{"compound": "AlN(0001) slab with three F adatoms per four first-layer Al atoms", "system": "surface Al atom (bonded to F and 3 N; 1.7 Å below the adsorbate-free surface's top heavy atom; one of 3 alike) beside intact adsorbed ZnEt2, adsorbate coverage of 1.00 per nm²", "method": "r²SCAN ΔSCF on r²SCAN+rVV10 geometries", "remark": "its lab check passed, but had no case like this; the slab has an unscreened polarization field; the slab's own field lowers the top's lines by roughly 0.55 eV against the substrate's; at best metastable, as a reacted form is lower; a bond of the surface opens", "ΔBE(Al 2p3/2) vs. the substrate peak [eV]": -0.34, "initial-state component of the Al 2p3/2 binding energy shift with respect to the substrate line [eV]": -0.74}
{"compound": "bare amorphous Al2O3 substrate", "system": "surface Al atom (bonded to 3 O, and to N of the adsorbate; 0.2 Å below the adsorbate-free surface's top heavy atom) beside intact adsorbed aniline, adsorbate coverage of 0.90 per nm²", "method": "HSE06 ΔSCF on r²SCAN+rVV10 geometries", "remark": "one small patch, and a learned potential made the glass", "ΔBE(Al 2p3/2) vs. the substrate peak [eV]": -0.67}